Computed values

We ran LDA (VWN) on Hg₂PCl (space group P3m1) and found that its calculated E_gap is 0.00 eV.

We ran MACE-MPA-0 (machine-learned potential) on Ga2AlN2As (space group P3m1) and found that its cell volume per atom is 14.5 Å³/atom.

We ran DFT-PBE on FeIrMn2 (space group Fm-3m) (+1% uniaxial strain along [001], other dimensions held) and found that its magnetic moment is 1.76 Bohr magnetons per atom.

When BAlPSb (space group P3m1) is calculated with MACE-MPA-0 (machine-learned potential), the single-crystal elastic constant C44 is 18.76 GPa, the Poisson's ratio (Voigt–Reuss–Hill average) is 0.338, the longitudinal acoustic velocity (polycrystalline average) is 5.070 km/s, the polycrystalline shear wave velocity is 2.506 km/s and the θ_D from elastic constants is 321.2 K.

We ran DFT-HSE06 on Ti₂SnSiO₈ (space group Pmmm) and found that its calculated smallest valence-to-conduction band gap at the same k-point is 2.905 eV.

We ran r²SCAN+SOC on In2Ga3Sb5 (space group C2) (remark: without LO-TO splitting) and found that its highest phonon wavenumber at q = 0 (without LO–TO splitting) is 212 cm^-1.

When Sc₂Y₂AlN₅ (space group R3m) (+2.25% biaxial strain in the (0001) plane, other dimensions held) is calculated with DFT-PBEsol, the elastic strain energy is 16.87 meV per atom and the avg. in-plane stress (+ = tension) is 9.896 GPa.

We ran DFT-PBEsol on MnFeCoNi₅ (space group Pmm2) (+0.5% biaxial strain in the (001) plane) and found that its magnetic moment is 1.30 Bohr magnetons per atom.

We ran HSE06@PBE on In₂Al₅PAs₆ (space group Cm) (+3.6% shear strain between [100] and [010]) and found that its calculated E_gap is 1.82 eV.

We ran DFT-r2SCAN on GeSnO₄ (space group F4̄3m) and found that its Hill-averaged shear modulus G_H is 20.97 GPa, its VRH Young's modulus is 58.93 GPa, its single-crystal elastic constant C11 is 117.0 GPa, its single-crystal elastic constant C12 is 96.45 GPa and its single-crystal elastic constant C44 is 33.71 GPa.

When InGaSeTe (space group Ima2) (-0.75% biaxial strain in the (001) plane) is calculated with DFT-PBE, the cell volume per atom is 29.0 Å³/atom.

When In2PAs (space group P-4m2) (at 1 GPa) is calculated with PET-OMAD-S (machine-learned potential), the lowest q = 0 optical phonon frequency ν_opt (minus sign if imaginary) is 55.83 cm^-1.

We ran GW (G0W0@PBE) on titanium orthosilicate (space group Cmmm) (+2.4% uniaxial strain along [100], other dimensions held) and found that its calculated smallest valence-to-conduction band gap at the same k-point is 2.706 eV.

When Sn₂GeSiO₈ (space group Cmmm) is calculated with DFT-PBEsol, the conduction-band effective mass is 0.23 m_e.

We ran PBEsol+U on NaLiCo₂O₄ (space group P2/m) and found that its conduction-band effective mass is 1.57 m_e.

We ran DFT-r2SCAN on ScCuOSe (space group Pmm2) (on the lattice of ScCuOTe) and found that its lowest q = 0 optical phonon frequency ν_opt (minus sign if imaginary) is 61.08 cm^-1.